DFT results

| Compound | Symmetry | System | Functional | Remark | Result |
|---|---|---|---|---|---|
| (112̄0) Tl₃AsSe₃ surface | #160 | 4.9 Å film | HSE06@PBE | - | ionisation energy 4.96 eV |
| (100) YZnAsO surface | #129 | 4.0 Å film | LDA | - | E_vac − E_CBM 3.18 eV |
| ZnSiSb₂ | #160 | - | PBE | - | cell parameter a 4.336 Å; lattice parameter c 21.08 Å |
| (101) FeSn₂ surface | #140 | 10.2 Å film | r2SCAN | not the ground state; doubtful: it includes the strain energy of another functional's geometry | surface energy per unit area 0.66 J m-2 |
| SbGaSe2Te | R3m | sheet, 1 layer | PBE+D4 | doubtful: the gap is so narrow that the bands may be crossed or inverted | theoretical VBM–CBM gap 0.09 eV |
| 1T-PtSe₂ | - | neutral vacancy on the platinum sublattice, under -1.5% of biaxial strain in the (0001) plane, 27-atom cell | LDA | - | electronic DOS in a window of about ±0.4 eV centered on the Fermi energy 0.376 states/eV per atom |
| HfTaS₂Se₂ | #6 | isolated sheet, 2 layers | optB88-vdW | - | cleaving energy 0.47 J m-2 |
| (112̄0) PtCoOSe surface | #160 | 6.3 Å film | PBE | - | surface energy per unit area 0.59 J m-2 |